Computed values

[DFT-PBEsol] RuWMo2 (Fm-3m) (remark: without LO-TO splitting): highest phonon wavenumber at q = 0 (without LO–TO splitting) = 180 cm⁻¹
[DFT-PBEsol] MgPbSeTe (R3m, #160) (remark: without LO-TO splitting): highest phonon wavenumber at q = 0 (without LO–TO splitting) = 204 cm⁻¹